Computed values

Formula & Space group & Functional & Formation energy [eV per atom] \\
\hline
ZnPtAgGa & F-43m & MACE-MPA-0 (machine-learned potential) & -0.16 \\